DFT results

| formula | space group | case | method | remark | result |
|---|---|---|---|---|---|
| amorphous 4:2:3 indium-gallium-zinc oxide | - | In atom (bonded to 6 O; 3.45 Å from the defect) at interstitial H (charge -1; as H on metal; nearest metals In at 1.8 Å, In at 2.1 Å, Zn at 2.5 Å, Ga at 2.5 Å and Zn at 3.2 Å) | r2SCAN meta-GGA | such values missed their lab check, which had only other elements; a learned potential made the glass; usually not the lowest form at this charge; the sign means little, as η is near 1 | ¹¹⁵In NMR quadrupolar coupling parameter C_Q -194 MHz; EFG asymmetry parameter η 0.95 |
| (101)-oriented α-cristobalite SiO<sub>2</sub> with 4.9 single surface silanol groups per square nanometer | - | etch step (*O)3SiF + HBr(g) → (*O)2SiBrF + *OH (HBr breaking the Si-O back bond), periodic slab with a lateral area of 1.63 nm² | HSE06-D3(BJ)//r2SCAN+rVV10 with a ωB97M-V cluster correction | not checked against measurements | adsorption energy ΔE<sub>ads</sub> of the unreacted species (more negative = more strongly bound) -0.35 eV; energy of reaction (infinitely separated reactants to product) 0.88 eV |
| surface reaction CH<sub>2</sub>C(O)O_ads → CHC(O)O_ads + H_ads on single-crystal Ir(111) | - | - | rev-vdW-DF2 | this method missed its lab check | forward activation barrier from the adsorbed reactant 0.65 eV |
| gaseous RuH2(PF3)4 | - | name: dihydridotetrakis(trifluorophosphine)ruthenium | ωB97X-D3(BJ) | - | narrowest P–Ru–P angle 96 °; ∠(P–Ru–P)_max 153 ° |
| indium gallium zinc oxide | No. 160 | Ta<sub>Zn</sub>, ordered cell, defect charge +3, defect density 1e20 cm⁻³, relaxation time approximation at 300 K, scattering by free carriers not included | PBEsol (partly with r2SCAN force constants) + T-matrix and Boltzmann transport | the same calculation in r2SCAN missed its lab check on dopants that give free carriers; the defect's scattering is probably a little low; the real, disordered material conducts heat much less well | frequency up to which the spectral thermal conductivity integrates to 50% of κ<sub>lat</sub> 1.2 THz; phonon MFP at 50% thermal conductivity accumulation 270 nm |
| monoclinic ZrO2 | P21/c | F on O's site, threefold O site, charge +1, no free-carrier scattering, 1e20 defects/cm³, axes a < b < c | PBEsol (partly with r2SCAN force constants) + T-matrix and Boltzmann transport | the same calculation in r2SCAN missed its lab check on dopants that give free carriers; the defect's scattering is probably a little low; the host's anharmonic force constants fit less well than usual | lattice thermal conductivity κ<sub>lat</sub> in the [100] direction at 300 K 10.1 W/(m·K); lattice thermal conductivity along the b axis at 300 K 12.1 W/(m·K); phonon thermal conductivity normal to the (001) plane at 300 K 8.99 W/(m·K) |
| heavily Cd-doped GaN (P6₃mc) at a doping level of 9.2×10²⁰ cm⁻³ (2.08% of Ga replaced) | - | without spin-orbit coupling, periodic arrangement of neutral dopant atoms, undoped bulk r2SCAN cell dimensions | LAK on r2SCAN geometries | not checked against measurements | no. of itinerant holes per dopant atom 1 |
| all-amorphous ZrO<sub>2</sub>-on-SiO<sub>2</sub> stack | - | mean line of the regular O atoms inside the amorphous SiO2 in a stack | r2SCAN ΔSCF on HSE06 geometries | one small model of the interface; includes this model's interface dipole | ΔE<sub>B</sub>(O 1s) referenced to the average line position inside the a-ZrO<sub>2</sub> layer 1.99 eV |
| gas-phase reaction GaCl3(NH2Me) → GaCl3 + MeNH2 | - | - | ωB97M-V//PBE0-D3(BJ) | this method missed its lab check | bond dissociation enthalpy at 298 K 146.0 kJ mol⁻¹; ΔG (298 K, 1 bar) 100 kJ mol⁻¹; ΔG (500 K, 1 bar) 68 kJ mol⁻¹; ΔG (700 K, 1 bar) 36 kJ mol⁻¹ |
| gaseous BH2(NEt2) | - | name: (diethylamino)borane | ωB97X-D3(BJ) | - | r(B-H) (center to ligand) 1.202 Å; B–N distance 1.387 Å; θ(H–B–H) 122 °; θ_H-B-N 119 ° |
| Si(111), with one H on each top Si atom | - | O atom (bonded to Ru; one of 2 alike) of intact adsorbed RuO4, coverage 0.87 per nm² | r2SCAN ΔSCF on r2SCAN+rVV10 geometries | its lab check passed, but had no case like this; at best metastable, as a reacted form is lower; a bond of the surface opens; less sure, as electrons probably drifted into a level that the hole pulls down | BE(O 1s) relative to E<sub>vac</sub> of the surface prior to adsorption (single-line experimental calibration) 534.85 eV |
| reaction N(CH3)3* → CH3N(CH2)CH3* + H* on γ-TiAl(110) | - | - | non-spin-polarized r2SCAN+rVV10//rev-vdW-DF2 in VASP | the same calculation in rev-vdW-DF2 missed its lab check; these minima needn't be the lowest | forward energy barrier measured from the nearest reactant-side minimum along the reaction path 1.662 eV; E<sub>TS</sub> − E(local minimum just after the TS) 1.777 eV |
| amorphous 5:1:3 indium-gallium-zinc oxide | - | O atom (bonded to 4 In; 3.82 Å from the defect) at interstitial H (charge -1; as a hydroxyl; nearest metals Zn at 2.3 Å, Zn at 2.6 Å, Zn at 2.6 Å, In at 2.7 Å and Ga at 3.0 Å) | r2SCAN meta-GGA | such values missed their lab check; a learned potential made the glass; it may ionize in a larger cell; metals trap two of the electrons, and in HSE06 such forms are almost never as stable as charge +1 | ¹⁷O quadrupolar coupling constant C_Q -2.15 MHz; EFG asymmetry parameter η 0.76 |
| CH3N(CH)CH2CN(CH3)CH3 adsorbed on Ni(111) | - | - | optB88-vdW//rev-vdW-DF2 | the same calculation in rev-vdW-DF2 missed its lab check | energy of formation from CH<sub>4</sub>(g), NH<sub>3</sub>(g) and H<sub>2</sub>(g) 5.77 eV |
| Si at the coincidence interface of Mo(110) with Si-terminated 3C-SiC(111) | - | substituting on the most open Mo site, one solute atom per 0.84 nm², matched at 6:5 surface cells, rotated by 19.5°, SiC strained by 2.3% and 0.2% | r2SCAN meta-GGA | not checked against measurements; an idealized interface, with no sites tried inside the SiC | solute binding energy relative to a substitutional site in bulk Mo, negative if bound 0.40 eV |
| beta-gallium(III) oxide | No. 12 | C<sub>O</sub>–Ge<sub>Ga</sub> center, charge +1, on the O site with 3 Ga at 1.84 to 1.94 Å and the Ga site with 4 O at 1.84 to 1.87 Å, atom: Ge with 3 O at 1.79 to 1.82 Å and 1 C at 1.91 Å, part of the defect | HSE06 ΔSCF on r2SCAN geometries | such values missed their lab check | Ge 2p core-level binding energy shift relative to substitutional Ge on the Ga site in charge state +1 -0.68 eV |